First-principles data

diamond cubic Si, complex of antimony at a substitutional site and tellurium at a substitutional site, total magnetic moment 1 μB for q = +2 and 0 μB for q = +1 by HISS (remark: it has rearranged away from the named sites; the pair isn't bound at some charges; one vibration describes it poorly; such values missed their lab check) → Huang Rhys factor (charge +2, from the geometry of charge +1) 72, effective phonon energy (charge +2, along the +2/+1 configuration coordinate) 8 meV, Huang Rhys factor (charge +1, from the geometry of charge +2) 33, effective phonon energy (charge +1, along the +2/+1 configuration coordinate) 10 meV
polar orthorhombic (Pca21) HfO2 with Ba on 6.25% of the cation sites and compensating vacancies on 3.12% of the O sites, (111) film at 0% biaxial strain, one quasi-random Hf30Ba2O62 cell by r²SCAN (remark: not checked against measurements) → lattice constant a 5.296 Å, lattice constant b 5.028 Å, lattice constant c 5.119 Å
clean AlN(10-10), C atom (bonded to H and 2 C; C-C 1.38 to 1.39 Å; one of 2 alike) of intact adsorbed pyridine, surface concentration Γ = 1.08 nm⁻² by r2SCAN ΔSCF on r2SCAN+rVV10 geometries (remark: not checked against measurements; less sure, as electrons probably drifted into a level that the hole pulls down) → core-level C 1s binding-energy shift (relative to C bonded to H and 2 C in gaseous pyridine, the lower in binding energy of 2 such) 0.22 eV, initial-state part of the C 1s shift (relative to C bonded to H and 2 C in gaseous pyridine, the lower in binding energy of 2 such) 1.50 eV, final-state (screening) part of the C 1s shift (relative to C bonded to H and 2 C in gaseous pyridine, the lower in binding energy of 2 such) -1.28 eV
nitrogen on the oxygen site with added fluorine near the interface of a-SiO₂ on a-InGaZnO₄, 3.0 Å from interface 1 on the amorphous InGaZnO₄ side by HSE (remark: one site in one model; one charge is only metastable; includes a wider rearrangement of the stack; an unsure charge correction; its depth differs with its charge; this method missed its lab check) → transition level above valence band of amorphous InGaZnO4 (+5/+4) -1.19 eV, transition level above valence band of amorphous InGaZnO4 (+4/+3) 3.82 eV
Si2 Zr1 (Cmcm, No. 63), palladium dopant on a zirconium site by PBEsol on r2SCAN geometries (remark: not checked against measurements) → solution energy (against bulk Pd and bulk Zr) 2.65 eV
O₃* dissociation to O₂* and O* on Ru(0001) with 1.9 preadsorbed methylcyclopentadienyl groups per nm², A = 1.59 nm² by rev-vdW-DF2 (remark: this method missed its lab check on clean surfaces' barriers; no saddle, as the path falls straight to the products; a reactant or product has no intact minimum) → energy of the proposed path's top relative to the gas-phase reactant -3.78 eV
clean TiN(100) surface, ordered monolayer of the phosphonic acid C12H24F3O3P (R-PO(OH)2 → RPO3H* + ½ H2, R = 12,12,12-trifluorododecyl), 3.74 molecules per square nanometre, with 1 in the computational cell by rev-vdW-DF2 (remark: this kind of calculation missed its lab check; such changes were mostly too negative) → change in work function on coating 1.21 eV
monoclinic HfO₂ (P2₁/c, No. 14), complex of the hydrogen interstitial and a native oxygen interstitial, N↑ − N↓ equivalent to 1 μB at q = -2 and 0 μB at q = -3, higher-lying local minimum at q = -3 by DD-r2SCAN (remark: one charge is never the lowest (negative U); the pair isn't bound at some charges; the host also self-traps holes; such values missed their lab check) → vertical emission energy if radiative (hole capture at charge -3) 1.30 eV
AlAs (F-43m), In on Al's site at the Al core of the 30° Shockley partial, Burgers vector 1/6⟨112⟩, line along ⟨110⟩, glide plane (111), core structure: glide set, with its core atoms paired along the line, one defect per 16.1 Å of line by r²SCAN (remark: this method missed its lab check in Si) → binding energy to the dislocation (positive if they attract, Fermi level 0.69 eV above the valence band) 0.21 eV, binding energy to the dislocation (positive if they attract, Fermi level 1.4 eV above the valence band) 0.21 eV
amorphous gallium-zinc oxide (1:1 Ga:Zn), O atom (bonded to 4 Zn; 3.10 Å from the defect) at an O vacancy holding one H (charge -1; as H on metal; the missing O was bonded to 1 Ga and 3 Zn; nearest metals Ga at 1.8 Å, Zn at 2.6 Å, Zn at 2.6 Å, Zn at 2.7 Å and Ga at 2.8 Å) by HSE06 on r2SCAN geometries (remark: such values missed their lab check; a learned potential made the glass; metals trap two of the electrons; includes a lasting rearrangement of the glass; the sign means little, as η is near 1) → quadrupole coupling C_Q of ¹⁷O -2.04 MHz
adsorbed MoOCl₄ on tetragonal MoSi₂(112) (Si termination, Si precoverage 16.9 nm⁻²), A = 1.24 nm² by RPBE//rev-vdW-DF2 (remark: the same calculation in rev-vdW-DF2 missed its lab check on clean surfaces; the surface itself rearranges; the layer rearranges into a lower form than its reference; it may split as it lands; the layer has a lower arrangement that the search missed) → change in adsorption energy from the clean surface (positive if weaker) 0.59 eV
perovskite SrTiO₃/SrZrO₃ (001) superlattice, cation planes per layer: 3/1, stress: zero, SG Pc by GGA-PBEsol (remark: not checked against measurements) → lowest zone-center optical phonon (80-atom cell, no LO-TO splitting) 29 cm-1, highest zone-center optical phonon (80-atom cell, no LO-TO splitting) 819 cm-1
Co1 Si2 (Fm-3m, No. 225), cleavage through a sheet of Al on Co sites in the (111) plane, fluorite (C1) structure, 2.05 Al atoms/nm², i.e. 1 per 4 primitive cells of the cleavage plane, no net charge in the cell, fracture between atomic planes separated by 1.53 Å, both surfaces terminated by Si by r²SCAN → rigid separation energy (at a rigid opening of 0.25 Å) 0.389 J/m², rigid separation energy (at a rigid opening of 0.45 Å) 0.956 J/m², rigid separation energy (at a rigid opening of 0.65 Å) 1.533 J/m², rigid separation energy (at a rigid opening of 0.9 Å) 2.135 J/m², rigid separation energy (at a rigid opening of 1.4 Å) 2.796 J/m², rigid separation energy (at a rigid opening of 2.2 Å) 3.076 J/m²
InF3(01-12), ligand transfer F* + BCl3 → Cl* + BFCl2, which hands Cl to a top In atom (originally bonded to 6 F), 1.17 nm² cell by ωB97M-V//r2SCAN+rVV10 (remark: not checked against measurements) → energy of the most strongly bound state found (relative to the separated reactants) -2.16 eV, reaction energy (from the most strongly bound state found to the separated products) 1.21 eV
wurtzite GaN (P6₃mc, No. 186), complex of a sulfur dopant on a nitrogen site and a gallium vacancy, charge -2, Cs symmetry, local vibrational mode: the 2nd highest of 4, in a phonon gap by HSE06 at r2SCAN's lattice (remark: its lab check passed, but had no case like this) → harmonic wavenumber 397 cm-1
tetragonal (P42/nmc) ZrO2, clamped to the polar phase's (011) plane at 0% biaxial strain, in its own lowest orientation by GGA-PBEsol (remark: the same calculation in r2SCAN+rVV10 missed its lab check) → energy relative to the polar Pca21 film 32.7 meV per formula unit